{"formula": "Ru3Sn7", "sg": "Im-3m", "case": "Fe substituting for Sn (7-fold site), 1 in 28", "xc": "HSE06", "maximum atom-resolved spin moment [μ_B]": 3.512}
{"formula": "TlMnVCl6", "sg": "P312", "xc": "HSE06", "maximum atom-resolved spin moment [μ_B]": 4.563}
{"formula": "ilmenite NiTiO₃", "sg": "R-3, No. 148", "case": "(11-20) face, 5.0-Å-thick slab", "xc": "HISS", "remark": "not the ground state", "maximum atom-resolved spin moment [μ_B]": 1.758}
{"formula": "monoclinic GdO₂", "sg": "C2/m, No. 12", "case": "(010) face, 3.9-Å-thick slab", "xc": "HISS", "maximum atom-resolved spin moment [μ_B]": 6.883}
{"formula": "monoclinic Rb₄NiO₄", "sg": "C2/m, No. 12", "xc": "HISS", "maximum atom-resolved spin moment [μ_B]": 1.130}
{"formula": "rhombohedral MnCN₂", "sg": "R-3m, No. 166", "xc": "PBEsol+U", "maximum atom-resolved spin moment [μ_B]": 4.592}
{"formula": "orthorhombic CoPt₅", "sg": "Amm2, No. 38", "case": "neutral interstitial O (Oᵢ), supercell of 36 atoms", "xc": "HSE06", "maximum atom-resolved spin moment [μ_B]": 2.517}
{"formula": "Fe4Pd4Ni", "sg": "I4/mmm", "case": "(001) surface, 3.6 Å film", "xc": "GGA-PBEsol", "maximum atom-resolved spin moment [μ_B]": 3.034}